First-principles data

Calculations on the NiAl(110) (Pm$\bar{3}$m)/AgAlTe$_{2}$(110) (I$\bar{4}$2d) interface with r2SCAN+rVV10 yield a smallest cross-interface atomic separation of 2.30 Å and an interface dipole of 0.480 eV.
With r2SCAN+rVV10, we obtain for the HfC(100) (Fm$\bar{3}$m)/RuSi(100) (P2$_{1}$3) interface a smallest cross-interface atomic separation of 2.01 Å and an interface dipole of -0.412 eV.
With r2SCAN+rVV10, we obtain for Fm-3m Cu(111) on P21/c BaO2H2(001) a smallest cross-interface atomic separation of 2.03 Å and an interface dipole of 2.30 eV.
With r2SCAN+rVV10, we obtain for the YSi$_{2}$(10$\bar{1}$0) (P6/mmm)/CdS(110) (F$\bar{4}$3m) interface a smallest cross-interface atomic separation of 2.55 Å and an interface dipole of -0.217 eV.